Compound, Method, Remark, Energy of substitutional Ge relative to the lowest-energy Ge configuration there [eV], Energy difference between the substitutional Ge–vacancy pair on Au sites and the most stable state of Ge there [eV]
germanium diffusion along the Σ5 (310)[001] symmetric tilt grain boundary in fcc gold, DFT-r2SCAN, this method missed its lab check, 0.00, 0.24